DFT results

With r2SCAN, we obtain for cubic Cs2AgRhF6 in Fm-3m (remark: doubtful) a hole eff. mass (directional harmonic avg.) of 6.469 mₑ.
Calculations on triclinic Cu3AgNb4O12 in P1 (pressure: 5 GPa) with r2SCAN (remark: doubtful) yield a hole eff. mass (directional harmonic avg.) of 2.493 mₑ.
With HLE17, we obtain for rhombohedral ZrTeBrI in R3m a hole eff. mass (directional harmonic avg.) of 1.178 mₑ.
With r2SCAN, we obtain for Rb2SrSn2S4 in C2/m (remark: doubtful) a hole eff. mass (directional harmonic avg.) of 0.571 mₑ.